DFT results

## Zn2AuGaTe4 in I-42m
r²SCAN+rVV10 results
hole mass (in the ab plane): 0.48 m_e
hole mass (along c): 0.47 m_e

## Sc4NiGe8 in Pmm2
DFT-r2SCAN results
mean Bader charge (Sc): 1.53 e
mean Bader charge (Ni): -0.62 e
mean Bader charge (Ge): -0.69 e

## CrFeP in P21/m
DFT-r2SCAN results
net magnetic moment: 0.0 μB per atom

## LaMgPd2P2 in P-3m1
DFT-r2SCAN results
colour CIELAB (L*): 65
colour CIELAB (a*): -4
colour CIELAB (b*): -2
colour CIELAB (C*): 4

## MnCoIrSn in F-43m
DFT-r2SCAN results
mean Bader basin volume (Mn): 10.6 Å³
mean Bader basin volume (Co): 12.4 Å³
mean Bader basin volume (Ir): 20.5 Å³
mean Bader basin volume (Sn): 15.0 Å³

## LiN in Immm
DFT-r2SCAN results
shear modulus: 49.7 GPa
Young's modulus: 120 GPa
Poisson ratio: 0.21
density: 1.94 g/cm³
hydrostatic bulk modulus: 67.0 GPa
universal anisotropy index: 1.3

## Hf2AuSb3 in P-4m2
DFT-r2SCAN results
interband ε2 (3 eV): 16
interband ε2 (5 eV): 12

## CsRbCuBr4 in P21/m
r²SCAN+rVV10 results
net magnetic moment: 0.0 μB per atom

## PdTi3Te6 in R-3
DFT-r2SCAN results
interband ε2 (3 eV): 11
interband ε2 (5 eV): 7.6

## Ni2GaGeO6 in R3
DFT-HSE06 results
sizes of the largest moments within atomic spheres (Ni): 1.68 μB
sizes of the largest moments within atomic spheres (O): 0.12 μB

## Sn4GeTe4Se in R3m
r²SCAN shifted to the HSE06 gap + spin-orbit coupling results
theoretical onset above band gap: 0.13 eV
onset of direct absorption at 10 per μm: 0.80 eV
direct absorption at 589 nm: 120 per μm
efficiency of an ideal solar cell 0.5 μm thick by direct absorption: 1.0 %

## Ta3CoAl2C in Fd-3m
DFT-r2SCAN results
states at the Fermi level per eV per atom of its element (Ta 5d): 0.47
states at the Fermi level per eV per atom of its element (Co 3d): 0.87
states at the Fermi level per eV per atom of its element (Al 3p): 0.073
states at the Fermi level per eV per atom of its element (C 2p): 0.099